HCOO adsorbed on Mo(321) precovered with 1.2 PhEt per nm², 1.67 nm² cell, PhEt: ethylbenzene | RPBE//rev-vdW-DF2 (remark: the same calculation in rev-vdW-DF2 missed its lab check on clean surfaces; the clean surface's cell may differ in width) | change in adsorption energy relative to the clean surface (positive = weaker binding): 0.02 eV
Rh(CH2CHCH2)3 on O-precovered Rh(111) (5.1 O/nm²), surface cell area 1.57 nm² | rev-vdW-DF2 (remark: this method missed its lab check on clean surfaces; an adsorbed state may be short-lived; it may split as it lands; it binds differently on the clean surface) | change in adsorption energy relative to the clean surface (positive = weaker binding): 0.51 eV
HCOO adsorbed at Ru(0001) with 1.3 nm⁻² of pre-adsorbed chd, 1.59 nm² cell, chd: 1,3-cyclohexadiene | rev-vdW-DF2 (remark: this method missed its lab check on clean surfaces; the search may have missed a lower arrangement of the layer; the clean surface's cell may differ in width) | change in adsorption energy relative to the clean surface (positive = weaker binding): -0.07 eV
O2 adsorbed on the (111) face of iridium already covered with 1.9 cyclopentadienyl ligands per square nanometer, surface cell area 1.61 nm² | rev-vdW-DF2 (remark: this method missed its lab check on clean surfaces; an adsorbed state may be short-lived; the layer has a lower arrangement that the search missed; the clean surface's cell may differ in width) | change in adsorption energy relative to the clean surface (positive = weaker binding): -0.10 eV
atomic I adsorbed on Co/Si-terminated CoSi(100) precovered with 2.6 acac per nm², 1.56 nm² cell, acac: acetylacetonate | r2SCAN+rVV10//rev-vdW-DF2 (remark: the same calculation in rev-vdW-DF2 missed its lab check on clean surfaces; the layer rearranges into a higher form than its reference, and a lower one may exist; the slab's lower magnetic state isn't used; the clean surface's cell may differ in width) | change in adsorption energy relative to the clean surface (positive = weaker binding): 0.52 eV